Calculated properties

tin manganese sulfide SnMnS$_3$ [#11] / HSE / calculated band gap: 0.00 eV
cesium potassium chromium telluride CsK$_2$Cr$_3$Te$_6$ [#12], (001)-layered antiferromagnetic order / r²SCAN / calculated band gap: 0.66 eV
Mo-Al compound MoAl$_2$ [#139] / PBEsol+DMFT / calculated band gap: 0.00 eV; vs measured: MoAl2 (phase not stated): band gap = 0 eV (metallic, no gap)
HfZrCo2Pt2Zn2 [P-4m2] / HISS / calculated band gap: 0.00 eV
Ta7Pd [Pm-3] / HSE / calculated band gap: 0.00 eV
LuGaO3 [Pm-3m] / HSE / calculated band gap: 4.59 eV
D024 ZrPd3 [P63/mmc] / optPBE-vdW / calculated band gap: 0.00 eV
YRu2GeP [I4mm] / HSE / calculated band gap: 0.00 eV
thallium lead bromide Tl$_2$PbBr$_4$ [#12] / HSE / calculated band gap: 2.98 eV
hafnium selenide HfSe$_2$ [#29] / RS-DDH / calculated band gap: 1.23 eV; vs measured: HfSe2 (P-3m1): band gap = 1.1 eV
strontium palladium hydride Sr$_2$PdH$_4$ [#139], at the lattice parameters of Ca$_2$PdH$_4$ / SOGGA11 / calculated band gap: 0.93 eV
ordered Sr$_{0.5}$Ca$_{0.5}$Se$_2$ [#125], at the lattice parameters of SrCaTe$_4$ / HSE12s / calculated band gap: 1.58 eV
vacancy-ordered double perovskite Br$_6$K$_2$Sn [#225] / HSE / calculated band gap: 2.24 eV
VNbGe2 [P-6m2], at 5 GPa / r²SCAN / calculated band gap: 0.00 eV
lutetium silver silicide LuAgSi [#189] / GGA-PBEsol / calculated band gap: 0.00 eV
Sc-Ag-Tl-Al compound Sc$_4$Ag$_2$TlAl [#166] / r²SCAN / calculated band gap: 0.00 eV
Ge$_2$Pt$_2$Si [#160] / HSE / calculated band gap: 0.00 eV
calcium lanthanum niobium oxide CaLa$_2$Nb$_2$O$_9$ [#139] / rMS-RPBEl / calculated band gap: 1.81 eV
CCdN$_2$ [#166], (0001)-plane biaxial strain: -2.4%, cell clamped out of plane / ωB97X / calculated band gap: 8.49 eV
AsS [#225] / r²SCAN / calculated band gap: 0.00 eV; vs measured: AsS (realgar, P21/c): band gap = 2.5 eV
Cd5OTe4 [I-4m2], at 0.5 GPa / HSE / calculated band gap: 1.23 eV
ordered Mg$_{0.5}$Zn$_{0.5}$PbTe$_2$ [#156] / r²SCAN0 / calculated band gap: 2.01 eV
Hf-Fe-Ni compound HfFeNi$_6$ [#123], +2% uniaxial strain parallel to [001] / PBEsol+DMFT / calculated band gap: 0.00 eV
palladium platinum silicide PdPtSi$_2$ [#99], +0.5% uniaxial strain parallel to [100] / HSE03 / calculated band gap: 0.00 eV
cobalt platinum nickel silicide CoPtNi$_2$Si$_4$ [#25] / r²SCAN / calculated band gap: 0.00 eV
sodium cadmium tin selenide Na$_2$CdSnSe$_4$ [#82] / B1WC / calculated band gap: 2.25 eV
ordered Rb$_2$K$_{0.5}$Na$_{0.5}$Bi [#187] / B1WC / calculated band gap: 0.46 eV
tantalum niobium chromium carbide Ta$_3$Nb$_2$CrC$_6$ [#156], -4.5% uniaxial strain parallel to [1$\bar{1}$00] / PBEsol+DMFT / calculated band gap: 0.00 eV
Sn3Se4Te2 [P3m1] / HSE06+D3(BJ) / calculated band gap: 0.00 eV
As$_6$Ga$_4$In$_3$Sb [#160], (0001) in-plane biaxial strain of +2% / r²SCAN / calculated band gap: 0.00 eV
Ba2Au4Zn3Ga [P-4m2] / SCAN / calculated band gap: 0.00 eV
barium manganese nitride Ba$_2$MnN$_3$ [#2], at the lattice parameters of Ca$_2$MnN$_3$ / PBEsol+DMFT / calculated band gap: 0.00 eV